* Sr2Cu2OSeF2 [P4mm]: r2SCAN meta-GGA (remark: doubtful) hole eff. mass (directional harmonic avg.) 1.099 m₀
* rhombohedral Lu₈O₈H₃F₅ [R3m]: GGA-PBEsol hole eff. mass (directional harmonic avg.) 1.680 m₀, modulus of rigidity (Hill average) 63.46 GPa, modulus of elasticity (Hill average) 165.8 GPa, maximum zone-centre vibrational frequency of the computational cell 1034 1/cm, excess enthalpy over a mechanical mixture of R3̄m LuOF and R3̄m LuOH 11.22 meV per atom, Poisson's ratio (Voigt–Reuss–Hill average) 0.306
* rhombohedral ZnS₂C₂O₆F₆ [R3̄]: r2SCAN+D3(BJ) hole eff. mass (directional harmonic avg.) 2.578 m₀
* monoclinic ScGaAl₂N₄ [Pm]: optB88-vdW hole eff. mass (directional harmonic avg.) 3.247 m₀
* monoclinic SrAg₂Te₂ [C2/c]: optPBE-vdW hole eff. mass (directional harmonic avg.) 0.383 m₀
* rhombohedral CdGaSbTe [R3m]: r2SCAN+D3(BJ) (remark: doubtful: the gap is so narrow that the bands may be inverted) hole eff. mass (directional harmonic avg.) 0.054 m₀
* monoclinic TlZnCl₃ [C2/m]: r2SCAN meta-GGA hole eff. mass (directional harmonic avg.) 1.241 m₀
* orthorhombic K₂Ag₂ZrS₄ [C222]: GGA-PBEsol (remark: doubtful) hole eff. mass (directional harmonic avg.) 1.222 m₀
* tetragonal KRb₃Cl₈F₄ [I4/mmm]: HSE06 hybrid DFT (remark: doubtful) hole eff. mass (directional harmonic avg.) 2.516 m₀
* monoclinic CaMgTaN₃ [P2₁/m]: GGA-PBEsol hole eff. mass (directional harmonic avg.) 0.813 m₀
* triclinic NbV₃O₁₀ [P1]: LAK hole eff. mass (directional harmonic avg.) 2.872 m₀
* MgAl2S4 [I-42m]: SCAN hole eff. mass (directional harmonic avg.) 1.165 m₀
* tetragonal Cu₂ZrF₈ [I422]: r2SCAN+D3(BJ)-ATM (remark: doubtful) hole eff. mass (directional harmonic avg.) 6.846 m₀
* tetragonal Ag₂GaBS₄ [I4̄]: r2SCAN meta-GGA hole eff. mass (directional harmonic avg.) 0.847 m₀
* BaSrAl4S4Se4 [C222]: WC hole eff. mass (directional harmonic avg.) 0.753 m₀, excess enthalpy over a mechanical mixture of Cccm BaAl₂S₂Se₂ and Cccm SrAl₂S₂Se₂ 2.614 meV per atom
* CsCa2O6I [R3]: GGA-PBEsol (remark: doubtful) hole eff. mass (directional harmonic avg.) 3.716 m₀
* monoclinic Sr₃CaZr₄O₁₂ [Pm]: r2SCAN meta-GGA (remark: doubtful) hole eff. mass (directional harmonic avg.) 3.965 m₀
* Mg2ZnS2Se [I4mm]: GGA-PBEsol (remark: doubtful) hole eff. mass (directional harmonic avg.) 0.548 m₀
* monoclinic Cu₂MgZnP₄O₁₄ [C2]: r2SCAN meta-GGA hole eff. mass (directional harmonic avg.) 2.032 m₀
* orthorhombic CsMgAgS₂ [Cmme]: optB88-vdW (remark: doubtful) hole eff. mass (directional harmonic avg.) 0.815 m₀
* cubic Be₃HgTe₄ [P4̄3m]: DFT-LDA hole eff. mass (directional harmonic avg.) 0.249 m₀
* monoclinic Mo₂SSe₂Te [Cm]: MGGAC hole eff. mass (directional harmonic avg.) 1.165 m₀
* monoclinic W₂S₃Te [C2/m], two-dimensional structure, 4 layers thick: rVV10 hole eff. mass (directional harmonic avg.) 0.648 m₀
* ScInS3 [P21/m], sheet, 1 layer: rVV10 hole eff. mass (directional harmonic avg.) 0.441 m₀
* SrBa2PbTe4 [P2/m]: r2SCAN meta-GGA hole eff. mass (directional harmonic avg.) 0.637 m₀
* monoclinic MgTa₂O₆ [C2/m]: HSE06 hybrid DFT (remark: doubtful) hole eff. mass (directional harmonic avg.) 2.400 m₀
* rhombohedral Zr₄SeS₇ [R3m]: r2SCAN meta-GGA hole eff. mass (directional harmonic avg.) 0.579 m₀, modulus of rigidity (Hill average) 29.44 GPa, modulus of elasticity (Hill average) 72.16 GPa, excess enthalpy over a mechanical mixture of Fd3̄m ZrS₂ and Fd3̄m ZrSe₂ 0.524 meV per atom, Poisson's ratio (Voigt–Reuss–Hill average) 0.226, longitudinal wave speed cL in a polycrystal 4.661 km/s
* monoclinic In₂GaP₂Sb [Cm]: r2SCAN+SOC (remark: doubtful: the gap is so narrow that the bands may be inverted) hole eff. mass (directional harmonic avg.) 0.081 m₀
* β-NaFeO2-type ZnGeN₂: GGA-PBEsol hole eff. mass (directional harmonic avg.) 0.509 m₀
* trigonal ZrSn₂S₆ [P3̄1m], two-dimensional structure, 2 layers thick: r2SCAN+D3(BJ) hole eff. mass (directional harmonic avg.) 2.133 m₀
* Pb₂SSe, two-dimensional structure: GGA-PBEsol hole eff. mass (directional harmonic avg.) 0.157 m₀
* monoclinic Zn₄TeSSe₂ [Pm]: GGA-PBEsol hole eff. mass (directional harmonic avg.) 0.246 m₀, modulus of rigidity (Hill average) 27.64 GPa, modulus of elasticity (Hill average) 72.24 GPa, maximum zone-centre vibrational frequency of the computational cell 292.3 1/cm, excess enthalpy over a mechanical mixture of Pmc21 Zn₂SSe and Pmc21 Zn₂TeSe 24.62 meV per atom, Poisson's ratio (Voigt–Reuss–Hill average) 0.307